DFT results

r²SCAN, with independent particles predicts that Sc₂HfPt₃ [Cmcm, no. 63] has a film extinction coefficient at 193 nm of 2.26, an index of refraction of the film at 193 nm of 1.54 and a thickness needed to block 193 nm light to OD 3 of 48 nm.
r²SCAN, with independent particles gives Rh₃AgIn₄ [P4/mmm, no. 123] a film extinction coefficient at 193 nm of 1.84, an index of refraction of the film at 193 nm of 1.82 and a thickness needed to block 193 nm light to OD 3 of 58 nm.
r²SCAN, with independent particles gives MnNi₄Al₂Si [R3̄m, no. 166] a film extinction coefficient at 193 nm of 2.03, an index of refraction of the film at 193 nm of 2.11 and a thickness needed to block 193 nm light to OD 3 of 52 nm.
r²SCAN with the gap of HSE06, with independent particles predicts that GaGeNbO₆ [P4̄2₁m, no. 113] has a film extinction coefficient at 193 nm of 1.24 and an index of refraction of the film at 193 nm of 2.16.
r²SCAN+U with the gap of HSE06, with independent particles gives NiTi2O5 [Cmcm] a film extinction coefficient at 193 nm of 1.09 and an index of refraction of the film at 193 nm of 2.19.
r²SCAN+U with the gap of HSE06, with independent particles predicts that Nd2WO6 [P2/c] has a film extinction coefficient at 193 nm of 0.99 and an index of refraction of the film at 193 nm of 2.26.
r²SCAN with the gap of HSE06, with independent particles predicts that Cd₂ZnI₆ [P3̄1m, no. 162] has a film extinction coefficient at 193 nm of 1.33 and an index of refraction of the film at 193 nm of 2.78.
r²SCAN+rVV10, with independent particles predicts that Ta₂WSb [P4₂/mmc, no. 131] has a film extinction coefficient at 193 nm of 2.25, an index of refraction of the film at 193 nm of 1.81 and a thickness needed to block 193 nm light to OD 3 of 47 nm.
r²SCAN with the gap of HSE06, with independent particles predicts that Nd2Cd6S9 [P31m] has a film extinction coefficient at 193 nm of 1.33 and an index of refraction of the film at 193 nm of 2.45.
r²SCAN+U with the gap of HSE06, with independent particles predicts that Cu₂PuO₄ [I4₁/a, no. 88] has a film extinction coefficient at 193 nm of 0.87 and an index of refraction of the film at 193 nm of 2.01.
r²SCAN, with independent particles predicts that Sc₂HfAu₃ [P2₁/m, no. 11] has a film extinction coefficient at 193 nm of 2.04, an index of refraction of the film at 193 nm of 2.23 and a thickness needed to block 193 nm light to OD 3 of 51 nm.
r²SCAN with the gap of HSE06, with independent particles predicts that Ca6Pd3RhO12 [P-1] has a film extinction coefficient at 193 nm of 1.14 and an index of refraction of the film at 193 nm of 2.46.